Calculated properties

At the ωB97M-V/SMD//B3LYP-D4 with no outer waters level, the aqueous species NiCl(H2O)5²⁺ (octahedrally coordinated, doublet spin state) (remark: spin-contaminated) shows a partial charge on Ni from IAO population analysis of 1.49 e, a q_IAO(Cl ligand) of -0.33 e, an average net charge per water ligand from IAO population analysis of 0.17 e, a most positive IAO partial charge among the hydrogen atoms of 0.456 e and a Ni spin population of 1.17.